DFT results

Calculations on a tetragonal MnNi₂(001) slab in I4₁/amd (16.2 Å film) with HSEsol (remark: doubtful: it includes the strain energy of another functional's geometry) yield a surface energy of 1.63 J m-2.
Calculations on a neutral interstitial O atom in tetragonal Pd₉AgBi₂ in P4/mmm (24-atom cell) with BLYP yield an electronic density of states near the Fermi level (within about 0.4 eV) of 0.658 states/eV per atom.
With r²SCAN, we obtain for the (11-20) surface of Ga3AlPAs3 in P3m1 (4.0 Å film) a surface energy of 0.58 J m-2.
Calculations on tetragonal Sc₄Ru₃Fe in I4/mmm with HSE06 yield a computed electronic band gap of 0.00 eV.
Calculations on PdNiAuIn2 in P3m1 with HSE06 yield an electronic density of states near the Fermi level (within about 0.4 eV) of 0.353 states/eV per atom.
Calculations on an orthorhombic TiMoAl₂(010) slab in Imm2 (10.5 Å film) with r²SCAN yield a surface energy of 1.99 J m-2.
With r²SCAN, we obtain for the (100) surface of Hf2Cu2Ga in P4/mbm (13.0 Å film) a surface energy of 2.05 J m-2.
Calculations on Cs2PbF2Cl2 in I4/mmm with MS-B86bl yield an electron effective mass of 0.57 mₑ.
With BEEF-vdW, we obtain for a tetragonal Th₂Pd₂In(100) slab in P4/mbm (15.6 Å film) a WF of 3.39 eV.
Calculations on a (110)-cut slab of MnFe₂PdNi₂ (about 7 Å thick (on the ordered crystal's own axes)) with r²SCAN yield an electronic density of states near the Fermi level (within about 0.2 eV) of 0.624 states/eV per atom, a degree of spin polarisation around E_F of -50.55 % and a largest on-site spin moment of 4.144 μ_B.
With LDA, we obtain for an ultrathin sheet of AsS₂ an E_vac − E_CBM of 4.08 eV.
With HSE06, we obtain for P incorporated on the O sublattice (site 4 of 4) in beta-trilithium tantalate (1 in 16) (remark: doubtful: it includes the strain energy of another functional's geometry) a substitution energy E_sub of 7.47 eV.